Simulation summary

Formula; Space group; System; Method; Energy of cleavage [J m-2]
zirconium ditelluride; P-3m1; two-dimensional structure, number of layers: 3; LDA; 0.32
InGaSeTe; R3m; two-dimensional structure, 1-layer; PET-OMAD-S+D3(BJ) (machine-learned potential); 0.48
β-gallium selenide; P6_3/mmc; two-dimensional structure, number of layers: 4; PBE+D3(BJ); 0.31
In2PBr; Pmn2_1; two-dimensional structure, number of layers: 2; PBE+D3(BJ); 0.20
3R-tungsten disulfide; R3m; two-dimensional structure, number of layers: 2; LDA; 0.20
InTe; P63/mmc; sheet, 2 layers; r²SCAN+rVV10; 0.23
MoSTe; R3m; two-dimensional structure, number of layers: 2; PBE+D3(BJ); 0.79
monoclinic InSe; C2/m; sheet, 3 layers; PBE+D3(BJ); 0.52
yttrium monochloride; R-3m; two-dimensional structure, 1-layer; PBE+D3(BJ); 0.23
aluminium oxychloride; Pmmn; two-dimensional structure, number of layers: 2; PET-OMAD-S+D3(BJ) (machine-learned potential); 0.31
InGaS2; R3m; two-dimensional structure, 1-layer; PET-OMAD-S+D3(BJ) (machine-learned potential); 0.44
WSTe; Pm; two-dimensional structure, 1-layer; optB88-vdW; 0.31